Computed values

PBEsol predicts that ZnGaPS [No. 160] has an atomic volume of 19.7 Å³ per atom.